Simulation summary

When CoSe₂ (space group P3̄m1) is calculated with r²SCAN+rVV10, the L* is 75, the a* is 3, the CIELAB b* (+ yellow, − blue) is -1 and the chroma (C*_ab) is 3.
When CrF₅ (space group C2/c) is calculated with r²SCAN+U+rVV10, the calculated band gap E_g is 0.62 eV.
When C₁₄H₁₀CdN₁₂S₂ (space group P2₁/c) is calculated with r²SCAN+rVV10 shifted to the HSE06 gap, the direct absorption edge (α = 1 μm⁻¹) is 3.67 eV, the calculated absorption onset relative to the band gap is 0.43 eV, the direct absorption edge (α = 10 μm⁻¹) is 4.41 eV, the optical absorption coefficient for vertical transitions at a wavelength of 589 nm is 0.00 per μm and the photovoltaic efficiency limit of a 0.5 μm film from direct optical transitions is 0.9 %.
When Ag₂BaMg₂ (space group I4/mmm) is calculated with r2SCAN meta-GGA, the V_zz(Ba) is -2.81 ×10²¹ V/m², the quadrupole asymmetry parameter for barium is 0.00, the Ba quadrupolar coupling constant C_Q (absolute value) is 16.1 MHz, the highest zero-field quadrupole resonance frequency of the Ba nuclei is 8.03 MHz, the V_zz(Mg) is 0.54 ×10²¹ V/m² and the quadrupole asymmetry parameter for magnesium is 0.00.
When In₅Ir₂La₄ (space group P2/m) is calculated with r2SCAN meta-GGA, the L* is 79, the a* is 1, the CIELAB b* (+ yellow, − blue) is 4 and the chroma (C*_ab) is 5.
When Mg5InGa2 (space group Imm2) is calculated with r2SCAN meta-GGA, the unscreened free-electron (Drude) plasma energy is 7.15 eV, the unscreened plasma energy (minimum over polarisation directions) is 5.61 eV, the energy of the lowest plasmon mode is 12.19 eV, the localised surface plasmon Q factor (−ε_1/ε_2) for 633 nm light is 1.1, the solar absorptance of an opaque sample is 18 % and the visible transmittance T_vis at a film thickness of 10 nm is 14 %.
We ran r2SCAN meta-GGA on Hf₂ScZr₇ (space group Immm) and found that its interband ε_2 at 3 eV is 16 and its interband ε_2 at 5 eV is 7.4.
We ran r²SCAN+U on Li2NiGe3O8 (space group P4332) and found that its average atomic basin volume of lithium from Bader analysis is 3.1 Å³, its average atomic basin volume of nickel from Bader analysis is 9.0 Å³, its average atomic basin volume of germanium from Bader analysis is 6.1 Å³ and its average atomic basin volume of oxygen from Bader analysis is 13.0 Å³.
We ran r²SCAN+rVV10 on RbTe₃TmZn (space group Cmcm) and found that its Zn–Te nearest-neighbor distance is 2.63 Å, its Tm–Te nearest-neighbor distance is 3.04 Å and its Rb–Te nearest-neighbor distance is 3.65 Å.
We ran r²SCAN+rVV10 on AsK₂ (space group R3̄m) and found that its V_zz(As) is 29.2 ×10²¹ V/m², its quadrupole asymmetry parameter for arsenic is 0.00, its As quadrupolar coupling constant C_Q (absolute value) is 219 MHz and its highest zero-field quadrupole resonance frequency of the As nuclei is 110 MHz.
We ran r2SCAN meta-GGA on HfTi4Bi4 (space group I4/m) and found that its N_5d(E_F) of Hf in states/(eV·Hf atom) is 0.58, its N_3d(E_F) of Ti in states/(eV·Ti atom) is 0.86, its N_6s(E_F) of Bi in states/(eV·Bi atom) is 0.007 and its N_6p(E_F) of Bi in states/(eV·Bi atom) is 0.13.
We ran r2SCAN meta-GGA on CuTiZnZr (space group Pma2) and found that its magnetic moment is 0.27 μ_B/atom.
We ran r2SCAN meta-GGA on RuSi₂Y (space group P2₁/m) (remark: metallic, and in good metals electrons carry most of the heat) and found that its ratio of bulk modulus to shear modulus is 2.15, its longitudinal sound velocity v_L is 6.26 km/s, its shear wave velocity is 3.35 km/s, its v_m is 3.74 km/s, its Debye temperature θ_D is 428 K and its minimal lattice thermal conductivity (k_min) is 1.1 W m⁻¹ K⁻¹.
We ran r2SCAN meta-GGA on NbTaTi (space group Fmm2) and found that its density of states at the Fermi energy is 1.38 per eV per atom.
We ran r²SCAN+rVV10 on Cl₂Cs₈O₃ (space group C2/m) and found that its average atomic basin volume of cesium from Bader analysis is 39.7 Å³, its average atomic basin volume of oxygen from Bader analysis is 19.6 Å³ and its average atomic basin volume of chlorine from Bader analysis is 39.7 Å³.
We ran HSE06 hybrid DFT on AgLi₂NaS₂ (space group Ibam) and found that its calculated band gap E_g is 3.47 eV.